Relaxed structures from a DFT study of these cases:
- an O vacancy with added 2 H near the interface of HfO2/SiO2 on Si(001)
- an O vacancy near the interface of HfO2/SiO2 on Si(001)

They can include metastable forms and reference structures, such as a clean host or a free molecule. Learned potentials proposed many of the starting structures, and made any amorphous part.

A periodic cell (H6Hf33O129Si122), relaxed in r2SCAN:
290
Lattice="10.8885 0 0 0 10.8885 0 1.0762 -0.3654 37.9438" pbc="T T T"
O 2.854 2.748 0.129
O 8.315 8.132 0.18
Si 4.036 3.87 0.278
Si 9.463 9.284 0.252
Si 1.593 1.75 0.41
Si 2.005 7.062 0.367
Si 4.099 9.403 0.402
Si 7.202 6.988 0.484
Si 7.513 1.814 0.558
Si 9.181 3.596 0.591
Si 0.242 8.162 1.529
Si 2.825 0.066 1.601
Si 5.675 2.795 1.641
Si 8.485 0.036 1.702
Si 3.03 5.479 1.711
Si 5.63 8.212 1.726
Si 0.1 2.783 1.841
Si 8.308 5.402 1.785
Si 4.268 1.394 2.962
Si 9.783 6.813 2.983
Si 1.525 9.547 2.986
Si 7.03 9.592 3.03
Si 6.923 4.121 3.146
Si 1.557 4.177 3.058
Si 4.341 6.823 3.117
Si 9.78 1.315 3.183
Si 5.625 0.044 4.369
Si 8.343 2.725 4.43
Si 2.923 2.756 4.36
Si 0.21 5.509 4.427
Si 2.908 8.207 4.375
Si 8.399 8.186 4.351
Si 0.249 -0.035 4.48
Si 5.641 5.485 4.522
Si 1.599 1.39 5.772
Si 6.971 1.381 5.771
Si 4.242 4.099 5.788
Si 9.726 4.114 5.762
Si 1.561 6.864 5.772
Si 7.055 6.858 5.787
Si 9.722 9.518 5.784
Si 4.28 9.562 5.751
Si 2.942 0.037 7.145
Si 8.347 0.015 7.107
Si 0.204 2.746 7.113
Si 5.623 2.747 7.127
Si 2.901 5.487 7.124
Si 5.661 8.211 7.121
Si 11.082 8.18 7.149
Si 8.384 5.474 7.151
Si 4.299 1.396 8.516
Si 9.704 1.386 8.46
Si 1.547 4.127 8.479
Si 6.985 4.105 8.481
Si 4.293 6.828 8.47
Si 9.73 6.835 8.528
Si 1.556 9.551 8.481
Si 7.011 9.567 8.504
Si 11.042 0.005 9.81
Si 8.33 2.733 9.836
Si 2.935 2.796 9.833
Si 2.95 8.202 9.823
Si 5.666 0.04 9.872
Si 5.638 5.466 9.852
Si 11.083 5.459 9.865
Si 8.358 8.205 9.88
Si 1.544 1.388 11.077
Si 9.657 4.117 11.183
Si 1.591 6.837 11.172
Si 6.969 6.839 11.217
Si 4.32 9.546 11.2
Si 7.013 1.382 11.273
Si 4.299 4.122 11.262
Si 9.7 9.579 11.261
Si 2.919 0.074 12.427
Si 11.021 2.675 12.412
Si 11.129 8.189 12.519
Si 5.642 2.735 12.65
Si 2.947 5.536 12.594
Si 8.341 5.511 12.583
Si 5.67 8.21 12.628
Si 8.288 -0.016 12.699
Si 1.515 4.031 13.687
Si 1.61 9.605 13.793
Si 4.252 1.305 13.93
Si 9.789 1.332 13.929
Si 9.675 6.975 13.904
Si 6.958 4.174 14.004
Si 4.24 6.937 14.036
Si 7.034 9.433 14.172
Si 10.997 5.37 14.924
Si 2.572 2.481 15.068
Si 8.626 2.949 15.121
Si 3.279 8.791 15.229
Si 5.119 10.393 15.22
Si 0.449 0.113 15.257
Si 5.833 5.815 15.321
Si 9.061 8.75 15.409
O 1.484 1.387 15.575
H 6.935 6.762 15.638
O 9.761 4.266 15.698
H 0.853 5.873 16.103
O 3.036 3.301 16.402
O 8.22 2.232 16.525
H 9.408 4.781 16.457
H 5.358 -0.047 16.625
O 2.548 8.658 16.729
O 5.141 5.445 16.766
O 11.325 10.359 16.785
O 8.937 8.042 16.971
Si 1.371 9.342 17.634
O 6.544 3.593 17.904
Si 7.898 2.723 18.038
Si 2.628 3.324 17.962
O 10.054 5.855 17.961
O 1.116 3.952 18.133
Si 5.341 4.653 18.144
Si 9.835 7.48 18.191
O 11.297 8.178 18.241
O 9.287 3.464 18.504
O 2.708 1.828 18.55
O 3.874 4.141 18.639
Si 10.569 4.481 18.712
O 2.065 10.158 18.855
O 7.478 1.51 18.983
O 5.945 5.572 19.333
Si 2.134 0.723 19.571
O 9.069 7.683 19.64
O 0.629 1.254 19.919
O 6.705 10.078 19.995
Si 7.57 0.549 20.272
O 10.757 4.782 20.265
O 9.169 0.269 20.439
Si 6.408 5.186 20.839
O 3.009 0.623 20.919
Si 10.433 1.031 21.07
O 7.858 4.529 21.09
Si 9.242 7.976 21.23
Hf 6.032 8.806 21.324
O 5.314 4.148 21.476
O 6.409 6.661 21.536
O 10.403 8.952 21.587
O 7.117 1.217 21.662
O 3.294 5.764 21.682
O 10.071 2.423 21.902
Hf 9.734 4.463 21.872
O 4.18 8.242 21.898
O 7.897 8.566 22.047
O 9.358 6.58 22.108
O 2.87 3.158 22.209
Si 3.918 4.372 22.227
O 1.582 7.697 22.166
O 11.064 0.279 22.361
Si 3.048 7.192 22.386
O 5.442 10.278 22.592
Hf 3.179 1.05 22.834
Hf 0.722 9.235 23.135
O 11.318 4.82 23.169
O 2.612 9.961 23.303
Hf 7.612 6.653 23.352
Hf 6.611 0.861 23.553
O 4.94 1.974 23.604
O 1.606 1.821 23.758
O 6.5 5.024 23.839
O 3.867 4.614 23.881
Hf 10.46 1.541 23.981
O 8.436 1.998 24.014
O 8.888 4.87 23.963
O 3.379 7.218 24.061
O 5.912 7.632 24.058
Hf 4.469 9.203 24.137
Hf 1.87 3.837 24.199
O 11.49 7.835 24.673
Hf 10.456 6.042 24.753
O 8.758 7.464 24.806
O 10.655 10.604 24.751
O 6.241 10.164 24.911
Hf 7.528 3.617 25.032
Hf 5.07 5.939 25.004
O 3.738 0.356 25.064
O 11.02 3.082 25.279
O 1.405 5.491 25.487
O 6.614 1.684 25.564
Hf 4.572 2.213 25.745
O 2.743 3.014 25.919
O 5.615 4.024 25.946
Hf 2.184 7.328 26.025
O 3.741 8.787 26.039
O 6.724 6.283 26.341
O 3.786 6.036 26.523
O 8.621 9.777 26.539
O 9.811 6.001 26.624
Hf 6.838 -0.236 26.777
Hf 8.32 7.597 26.802
Hf 10.541 10.425 26.806
O 1.473 0.781 26.858
O 8.021 3.769 26.922
O 1.304 9.127 26.879
Hf 3.04 10.484 26.914
O 9.94 1.458 27.045
Hf 0.958 2.72 27.176
O 4.716 0.893 27.363
O 6.511 8.824 27.57
Hf 6.532 4.924 27.91
O 9.997 7.955 28.029
O 1.971 6.914 28.083
O 7.286 1.141 28.209
O 10.41 3.92 28.216
O 2.259 3.799 28.331
Hf 8.897 2.502 28.393
O 4.925 3.673 28.46
Hf 3.4 5.477 28.506
O 8.045 6.183 28.563
Hf 9.976 5.86 28.765
O 5.245 6.393 28.863
O 2.792 9.732 28.874
O 10.639 10.341 28.886
Hf 0.857 8.52 28.989
Hf 5.616 1.886 29.221
O 0.94 1.874 29.353
O 7.317 3.478 29.415
Hf 5.777 8.338 29.4
O 5.426 10.498 29.675
O 3.742 1.518 29.903
O 11.091 6.944 30.121
Hf 2.369 2.978 30.213
O 9.298 1.892 30.286
O 2.921 5.12 30.39
O 7.393 8.213 30.374
Hf 3.62 10.375 30.532
Hf 10.915 0.498 30.598
O 9.551 4.68 30.743
O 4.413 8.481 30.896
O 0.94 9.371 30.895
O 5.862 2.514 31.247
Hf 7.943 3.256 31.407
O 1.956 0.87 31.61
O 1.064 3.698 31.661
Si 7.722 8.41 31.944
Si 10.587 4.516 31.964
O 3.51 3.387 32.079
O 7.079 4.938 32.075
Hf 11.176 7.878 32.148
O 9.183 7.847 32.202
O 9.891 0.097 32.283
O 2.404 7.221 32.264
O 7.473 9.957 32.316
Si 4.841 2.607 32.521
Hf 2.525 5.194 32.47
O 7.817 1.712 32.629
O 11.245 5.825 32.63
O 3.217 9.847 32.705
O 6.509 7.597 32.759
Si 8.417 0.252 32.927
O 4.27 1.122 32.887
O 4.729 5.952 32.947
Si 2.754 0.484 33
Hf 4.063 7.962 32.967
O 9.759 3.605 33.062
Si 6.38 5.945 33.095
O 5.448 3.326 33.851
O 11.199 8.735 33.932
O 1.926 0.787 34.316
O 2.441 5.209 34.428
O 8.265 0.074 34.549
O 7.188 5.841 34.507
Si 9.98 3.449 34.727
O 3.417 7.626 34.82
O 11.506 2.894 35.06
O 8.783 2.523 35.25
O 9.257 7.477 35.234
O 3.486 2.549 35.322
O 9.639 4.925 35.277
Si 1.954 1.968 35.44
Si 5.113 2.807 35.378
Si 2.44 6.464 35.446
Si 10.752 8.151 35.362
O 6.196 1.577 35.521
Si 8.486 6.071 35.471
Si 7.809 1.252 35.559
O 11.821 6.993 35.727
O 5.438 3.818 36.616
O 10.803 9.238 36.598
O 1.857 1.282 36.904
O 2.864 5.896 36.908
O 7.862 6.006 36.969
O 8.156 0.794 37.057
H 5.822 9.611 37.133
H 10.742 3.652 37.204
O 4.093 7.902 37.867

A periodic cell (H6Hf33O129Si122), relaxed in r2SCAN:
290
Lattice="10.8885 0 0 0 10.8885 0 1.0762 -0.3654 37.9438" pbc="T T T"
O 2.851 2.728 0.113
O 8.315 8.109 0.169
Si 4.03 3.853 0.28
Si 9.457 9.267 0.258
Si 1.589 1.733 0.407
Si 1.998 7.046 0.371
Si 4.094 9.383 0.401
Si 7.197 6.971 0.486
Si 7.506 1.797 0.56
Si 9.174 3.576 0.59
Si 0.236 8.143 1.533
Si 2.818 0.047 1.598
Si 5.667 2.775 1.642
Si 8.476 0.016 1.702
Si 3.023 5.459 1.71
Si 5.625 8.193 1.725
Si 0.095 2.763 1.838
Si 8.302 5.382 1.784
Si 4.262 1.372 2.963
Si 9.777 6.79 2.986
Si 1.522 9.527 2.988
Si 7.024 9.569 3.031
Si 6.919 4.099 3.146
Si 1.553 4.155 3.057
Si 4.337 6.801 3.115
Si 9.776 1.292 3.179
Si 5.619 0.021 4.37
Si 2.917 2.733 4.361
Si 8.339 2.7 4.428
Si 0.206 5.485 4.428
Si 2.904 8.183 4.374
Si 8.394 8.163 4.352
Si 5.635 5.461 4.52
Si 0.243 10.831 4.48
Si 1.593 1.367 5.771
Si 6.967 1.357 5.77
Si 4.237 4.076 5.787
Si 9.726 4.084 5.761
Si 1.558 6.84 5.771
Si 7.05 6.832 5.785
Si 4.277 9.536 5.751
Si 9.718 9.495 5.784
Si 2.937 0.013 7.14
Si 8.343 -0.01 7.108
Si 0.202 2.717 7.121
Si 5.618 2.722 7.124
Si 8.383 5.445 7.142
Si 2.896 5.461 7.126
Si 5.655 8.181 7.121
Si 11.079 8.155 7.146
Si 4.291 1.372 8.512
Si 9.7 1.355 8.469
Si 1.548 4.099 8.488
Si 6.987 4.079 8.471
Si 4.288 6.799 8.473
Si 9.731 6.802 8.519
Si 1.556 9.526 8.478
Si 7.008 9.538 8.5
Si 11.04 -0.033 9.817
Si 8.322 2.708 9.836
Si 2.939 2.77 9.844
Si 5.641 5.432 9.843
Si 2.943 8.178 9.824
Si 5.658 0.014 9.859
Si 11.084 5.438 9.868
Si 8.356 8.164 9.864
Si 1.536 1.363 11.083
Si 9.649 4.098 11.181
Si 1.599 6.807 11.181
Si 6.964 6.811 11.207
Si 4.319 9.522 11.196
Si 6.992 1.358 11.262
Si 4.323 4.088 11.268
Si 9.702 9.515 11.255
Si 2.915 0.045 12.428
Si 11.009 2.656 12.412
Si 11.128 8.135 12.55
Si 8.266 -0.073 12.642
Si 3.016 5.55 12.584
Si 8.307 5.468 12.582
Si 5.653 8.168 12.617
Si 5.673 2.722 12.684
Si 1.566 4.036 13.615
Si 1.616 9.575 13.804
Si 4.245 1.277 13.937
Si 9.732 1.272 13.876
Si 9.625 6.916 13.926
Si 6.899 4.252 14.07
Si 4.347 6.86 14.092
Si 7.02 9.398 14.138
Si 11.011 5.313 14.873
Si 2.543 2.471 15.038
Si 8.549 2.892 15.043
Si 11.297 0.095 15.228
Si 3.301 8.726 15.207
Si 5.115 10.355 15.213
Si 9.051 8.767 15.348
Si 6.096 6.056 15.498
O 1.355 1.466 15.552
O 9.957 3.991 15.653
H 10.594 3.35 16.028
H 0.818 5.805 16.093
O 2.985 3.301 16.385
O 8.175 2.212 16.492
H 5.372 -0.091 16.619
O 2.559 8.633 16.73
O 5.123 5.508 16.782
O 11.351 10.372 16.785
O 8.917 8.134 16.986
H 9.368 5.732 17.162
Si 1.412 9.363 17.614
Si 2.604 3.345 17.939
O 6.459 3.569 17.903
O 9.936 5.922 17.934
Si 7.819 2.719 17.981
O 1.042 3.95 18.084
Si 5.297 4.689 18.125
Si 9.799 7.69 18.225
O 11.311 8.209 18.268
O 9.213 3.498 18.457
O 2.669 1.866 18.561
O 3.814 4.191 18.628
Si 10.513 4.428 18.706
O 2.089 10.176 18.848
O 7.474 1.514 18.968
O 5.935 5.562 19.339
Si 2.12 0.739 19.569
O 9.05 7.761 19.664
O 0.602 1.247 19.909
O 6.69 10.092 19.999
O 10.687 4.874 20.21
Si 7.546 0.571 20.267
O 9.144 0.285 20.453
Si 6.394 5.198 20.842
O 2.988 0.649 20.922
Si 10.412 1.05 21.072
O 7.848 4.548 21.105
Si 9.221 8.027 21.269
Hf 6.01 8.823 21.325
O 5.303 4.168 21.491
O 6.407 6.683 21.53
O 10.395 8.99 21.602
O 7.088 1.246 21.652
O 3.275 5.785 21.686
O 10.069 2.464 21.873
Hf 9.72 4.493 21.88
O 4.161 8.259 21.896
O 9.341 6.613 22.104
O 7.875 8.604 22.072
O 2.856 3.179 22.212
Si 3.903 4.394 22.231
O 1.563 7.719 22.175
O 11.041 0.31 22.369
Si 3.03 7.212 22.39
O 5.42 10.3 22.591
Hf 3.171 1.072 22.836
O 11.313 4.844 23.155
Hf 0.715 9.262 23.153
O 2.6 9.983 23.305
Hf 7.594 6.672 23.356
Hf 6.599 0.88 23.547
O 4.928 1.993 23.607
O 1.596 1.838 23.76
O 6.493 5.042 23.841
O 3.855 4.636 23.884
O 8.884 4.883 23.943
Hf 10.451 1.558 23.993
O 8.43 2.013 24
O 3.366 7.24 24.064
O 5.898 7.649 24.058
Hf 4.457 9.225 24.144
Hf 1.86 3.854 24.201
O 11.477 7.854 24.68
Hf 10.447 6.059 24.756
O 8.749 7.474 24.806
O 10.652 10.62 24.755
O 6.235 10.181 24.906
Hf 7.517 3.629 25.03
Hf 5.059 5.955 25.008
O 3.732 0.368 25.066
O 11.011 3.107 25.278
O 1.397 5.509 25.483
O 6.609 1.701 25.556
Hf 4.565 2.225 25.749
O 2.737 3.029 25.915
O 5.607 4.037 25.942
Hf 2.176 7.343 26.031
O 3.735 8.802 26.045
O 6.717 6.295 26.339
O 3.776 6.049 26.523
O 8.616 9.788 26.536
O 9.804 6.011 26.622
Hf 6.831 -0.226 26.776
Hf 8.313 7.608 26.807
Hf 10.533 10.436 26.814
O 1.468 0.794 26.855
O 8.016 3.781 26.916
O 1.298 9.14 26.884
Hf 3.032 10.497 26.924
O 9.933 1.471 27.036
Hf 0.952 2.732 27.18
O 4.715 0.901 27.36
O 6.507 8.834 27.568
Hf 6.526 4.933 27.91
O 9.99 7.965 28.031
O 1.969 6.928 28.086
O 7.282 1.152 28.203
O 10.403 3.931 28.213
O 2.255 3.809 28.328
Hf 8.892 2.511 28.394
O 4.921 3.679 28.452
Hf 3.394 5.487 28.51
O 8.038 6.195 28.56
Hf 9.968 5.868 28.771
O 5.241 6.4 28.859
O 2.783 9.748 28.881
O 10.63 10.352 28.886
Hf 0.849 8.528 28.995
Hf 5.613 1.896 29.221
O 0.933 1.884 29.346
O 7.314 3.489 29.411
Hf 5.771 8.345 29.401
O 5.427 10.507 29.672
O 3.737 1.527 29.894
O 11.086 6.948 30.119
Hf 2.363 2.985 30.212
O 9.293 1.901 30.282
O 2.918 5.123 30.388
O 7.387 8.212 30.372
Hf 3.624 10.386 30.536
Hf 10.91 0.506 30.601
O 9.545 4.689 30.738
O 4.409 8.489 30.892
O 0.921 9.377 30.897
O 5.854 2.524 31.241
Hf 7.937 3.263 31.411
O 1.951 0.875 31.602
O 1.055 3.703 31.655
Si 7.715 8.41 31.944
Si 10.579 4.521 31.962
O 3.502 3.389 32.076
O 7.069 4.945 32.069
O 9.176 7.847 32.198
Hf 11.168 7.882 32.157
O 9.883 0.106 32.279
O 2.398 7.225 32.26
O 7.467 9.96 32.306
Si 4.833 2.61 32.518
Hf 2.518 5.197 32.472
O 7.805 1.712 32.619
O 11.239 5.828 32.629
O 3.206 9.849 32.699
O 6.5 7.601 32.758
Si 8.407 0.255 32.924
O 4.264 1.119 32.867
O 4.721 5.955 32.942
Si 2.746 0.487 32.996
Hf 4.054 7.964 32.972
O 9.747 3.606 33.053
Si 6.371 5.947 33.094
O 5.441 3.324 33.848
O 11.187 8.739 33.935
O 1.916 0.787 34.308
O 2.437 5.207 34.425
O 8.255 0.073 34.542
O 7.179 5.84 34.503
Si 9.971 3.446 34.724
O 3.407 7.623 34.817
O 11.499 2.891 35.048
O 8.772 2.518 35.238
O 9.247 7.474 35.228
O 3.477 2.546 35.308
O 9.631 4.923 35.267
Si 1.946 1.966 35.438
Si 5.105 2.803 35.379
Si 2.431 6.459 35.449
Si 10.741 8.149 35.366
O 6.187 1.57 35.511
Si 8.477 6.067 35.472
Si 7.8 1.247 35.558
O 11.81 6.986 35.714
O 5.432 3.81 36.615
O 10.797 9.229 36.602
O 1.85 1.275 36.896
O 2.851 5.886 36.906
O 7.854 5.994 36.965
O 8.151 0.786 37.05
H 5.816 9.589 37.13
H 10.726 3.626 37.198
O 4.089 7.881 37.863

A periodic cell (H6Hf33O129Si122), relaxed in r2SCAN:
290
Lattice="10.8885 0 0 0 10.8885 0 1.0762 -0.3654 37.9438" pbc="T T T"
O 2.857 2.726 0.109
O 8.321 8.107 0.168
Si 4.034 3.852 0.286
Si 9.462 9.266 0.265
Si 1.595 1.732 0.412
Si 2.003 7.046 0.379
Si 4.099 9.382 0.409
Si 7.203 6.971 0.494
Si 7.511 1.797 0.568
Si 9.18 3.577 0.598
Si 0.242 8.144 1.541
Si 2.824 0.046 1.606
Si 5.673 2.775 1.649
Si 8.481 0.017 1.711
Si 3.028 5.459 1.717
Si 5.631 8.193 1.734
Si 0.102 2.764 1.844
Si 8.308 5.382 1.793
Si 4.268 1.372 2.971
Si 9.784 6.791 2.995
Si 1.528 9.527 2.998
Si 7.031 9.57 3.041
Si 1.559 4.154 3.067
Si 4.343 6.801 3.124
Si 9.784 1.293 3.188
Si 6.925 4.099 3.156
Si 5.627 0.022 4.38
Si 2.925 2.733 4.372
Si 8.348 2.701 4.44
Si 0.213 5.486 4.438
Si 2.912 8.183 4.385
Si 8.402 8.165 4.363
Si 5.642 5.462 4.532
Si 0.251 10.832 4.491
Si 1.603 1.366 5.784
Si 6.978 1.357 5.782
Si 4.244 4.076 5.8
Si 9.732 4.089 5.776
Si 1.566 6.839 5.784
Si 7.059 6.833 5.797
Si 4.285 9.537 5.763
Si 9.726 9.496 5.796
Si 8.352 -0.009 7.123
Si 0.212 2.721 7.13
Si 5.631 2.725 7.136
Si 2.903 5.461 7.141
Si 5.666 8.184 7.135
Si 2.948 0.013 7.155
Si 8.389 5.45 7.162
Si 11.087 8.155 7.159
Si 4.309 1.374 8.524
Si 9.711 1.362 8.478
Si 1.552 4.1 8.504
Si 6.993 4.082 8.493
Si 4.301 6.799 8.485
Si 9.738 6.808 8.541
Si 1.564 9.524 8.491
Si 7.019 9.537 8.521
Si 11.051 -0.026 9.823
Si 2.955 8.172 9.834
Si 5.676 0.02 9.878
Si 8.338 2.714 9.852
Si 2.956 2.772 9.852
Si 5.645 5.434 9.869
Si 11.083 5.435 9.889
Si 8.367 8.171 9.897
Si 1.558 1.362 11.082
Si 9.651 4.099 11.219
Si 1.609 6.801 11.19
Si 6.976 6.804 11.238
Si 4.328 9.523 11.201
Si 7.017 1.366 11.281
Si 4.32 4.091 11.294
Si 9.714 9.544 11.276
Si 2.926 0.041 12.435
Si 11.047 2.655 12.415
Si 11.141 8.145 12.535
Si 2.984 5.524 12.622
Si 8.317 5.478 12.642
Si 5.662 8.178 12.624
Si 8.302 -0.029 12.691
Si 5.689 2.727 12.692
Si 1.534 4.022 13.692
Si 1.628 9.561 13.805
Si 4.273 1.276 13.926
Si 9.797 1.322 13.919
Si 9.699 6.917 13.926
Si 6.923 4.19 14.131
Si 4.334 6.864 14.079
Si 7.037 9.409 14.143
Si 2.573 2.441 15.044
Si 10.934 5.237 14.975
Si 8.746 3.014 15.124
Si 0.446 0.079 15.244
Si 3.313 8.727 15.213
Si 5.129 10.356 15.214
Si 9.064 8.755 15.322
Si 6.1 6.11 15.476
O 1.492 1.353 15.593
O 9.789 4.205 15.732
H 0.825 5.806 16.114
O 3.047 3.256 16.407
O 8.29 2.15 16.509
H 6.464 3.625 16.497
H 5.378 -0.082 16.622
O 2.58 8.629 16.743
O 5.091 5.585 16.813
O 11.338 10.333 16.799
H 9.554 5.593 17.029
O 8.927 8.099 16.957
O 6.453 3.54 17.497
Si 1.407 9.327 17.618
Si 2.601 3.279 17.94
O 9.948 5.858 17.899
Si 7.914 2.664 17.959
O 1.07 3.899 18.126
Si 5.238 4.696 18.092
Si 9.807 7.622 18.179
O 11.317 8.15 18.251
O 9.194 3.48 18.544
O 2.694 1.813 18.584
O 3.829 4.132 18.646
Si 10.535 4.411 18.689
O 2.064 10.131 18.878
O 7.282 1.68 19.034
O 6.127 5.256 19.299
Si 2.116 0.695 19.589
O 9.055 7.693 19.625
O 0.61 1.232 19.93
O 6.657 10.149 20.002
O 10.69 4.877 20.192
Si 7.486 0.639 20.281
O 9.097 0.401 20.36
O 2.982 0.618 20.947
Si 6.42 5.118 20.884
Si 10.386 1.067 21.062
O 7.86 4.506 21.233
Si 9.233 8.001 21.217
Hf 6 8.831 21.309
O 6.381 6.65 21.445
O 5.281 4.134 21.505
O 10.391 8.989 21.539
O 7.068 1.274 21.688
O 3.278 5.779 21.675
O 10.083 2.476 21.884
Hf 9.771 4.5 21.884
O 4.152 8.258 21.865
O 7.871 8.569 22.013
O 9.364 6.612 22.093
O 2.841 3.172 22.229
Si 3.886 4.388 22.243
O 1.555 7.712 22.156
O 10.947 0.289 22.37
Si 3.024 7.211 22.373
O 5.425 10.291 22.594
Hf 3.165 1.065 22.856
Hf 0.693 9.25 23.127
O 11.334 4.859 23.166
Hf 7.6 6.661 23.314
O 2.577 9.972 23.304
Hf 6.587 0.873 23.578
O 4.924 1.995 23.626
O 1.572 1.819 23.75
O 6.493 5.046 23.824
O 3.84 4.641 23.889
O 8.893 4.878 23.948
Hf 10.434 1.542 24.005
O 8.418 2.001 24.009
O 3.363 7.243 24.046
O 5.898 7.644 24.007
Hf 4.446 9.217 24.136
Hf 1.852 3.839 24.217
O 11.469 7.848 24.662
Hf 10.44 6.058 24.761
O 8.725 7.459 24.789
O 10.648 10.603 24.758
O 6.217 10.167 24.92
Hf 7.517 3.631 25.018
Hf 5.062 5.96 24.997
O 3.721 0.365 25.057
O 11.006 3.1 25.281
O 1.389 5.503 25.496
O 6.605 1.692 25.573
Hf 4.566 2.223 25.77
O 2.731 3.015 25.919
O 5.606 4.038 25.92
Hf 2.171 7.337 26.023
O 3.732 8.793 26.036
O 6.703 6.295 26.333
O 3.775 6.048 26.512
O 8.602 9.78 26.533
O 9.792 6.014 26.623
Hf 6.814 -0.238 26.791
Hf 8.301 7.604 26.801
Hf 10.521 10.424 26.816
O 1.458 0.785 26.853
O 8.009 3.777 26.906
O 1.29 9.129 26.877
Hf 3.02 10.486 26.918
O 9.924 1.462 27.034
Hf 0.943 2.722 27.19
O 4.711 0.874 27.359
O 6.501 8.818 27.573
Hf 6.518 4.925 27.899
O 9.98 7.966 28.028
O 1.968 6.926 28.081
O 7.279 1.142 28.211
O 10.394 3.929 28.21
O 2.25 3.803 28.327
Hf 8.882 2.507 28.392
O 4.921 3.649 28.417
Hf 3.383 5.483 28.502
O 8.025 6.194 28.552
Hf 9.956 5.866 28.773
O 5.233 6.382 28.856
O 2.776 9.743 28.875
O 10.627 10.348 28.887
Hf 0.843 8.523 28.995
Hf 5.61 1.886 29.228
O 0.93 1.88 29.341
O 7.308 3.488 29.408
Hf 5.766 8.328 29.406
O 5.423 10.496 29.672
O 3.733 1.52 29.892
O 11.082 6.943 30.113
Hf 2.361 2.981 30.215
O 9.292 1.901 30.277
O 2.925 5.114 30.383
O 7.381 8.201 30.378
Hf 3.618 10.377 30.534
Hf 10.907 0.503 30.602
O 9.54 4.69 30.736
O 4.4 8.479 30.888
O 0.919 9.373 30.895
O 5.848 2.528 31.24
Hf 7.933 3.264 31.412
O 1.947 0.874 31.601
O 1.051 3.704 31.649
Si 7.712 8.406 31.949
Si 10.575 4.521 31.961
O 3.496 3.385 32.078
O 7.067 4.945 32.072
O 9.175 7.844 32.198
Hf 11.168 7.882 32.164
O 9.878 0.104 32.276
O 2.396 7.222 32.26
O 7.466 9.957 32.306
Si 4.831 2.609 32.522
Hf 2.517 5.196 32.475
O 7.801 1.709 32.611
O 11.237 5.827 32.627
O 3.204 9.847 32.694
O 6.497 7.599 32.764
Si 8.403 0.254 32.925
O 4.263 1.116 32.863
O 4.719 5.953 32.943
Si 2.745 0.486 32.995
Hf 4.052 7.962 32.978
O 9.745 3.605 33.051
Si 6.37 5.945 33.101
O 5.44 3.322 33.85
O 11.184 8.738 33.937
O 1.917 0.785 34.308
O 2.436 5.208 34.424
O 8.252 0.074 34.542
O 7.179 5.838 34.508
Si 9.971 3.445 34.725
O 3.404 7.622 34.817
O 11.499 2.888 35.045
O 8.769 2.518 35.232
O 9.245 7.473 35.228
O 3.477 2.545 35.305
O 9.631 4.923 35.264
Si 1.947 1.963 35.442
Si 5.105 2.802 35.384
Si 10.739 8.148 35.372
O 6.187 1.569 35.511
Si 8.477 6.066 35.478
Si 2.429 6.457 35.455
Si 7.8 1.247 35.563
O 11.807 6.983 35.711
O 5.434 3.811 36.617
O 10.8 9.228 36.605
O 1.854 1.273 36.898
O 2.852 5.888 36.909
O 7.859 5.992 36.971
O 8.156 0.789 37.053
H 5.822 9.587 37.138
H 10.726 3.625 37.202
O 4.096 7.879 37.865
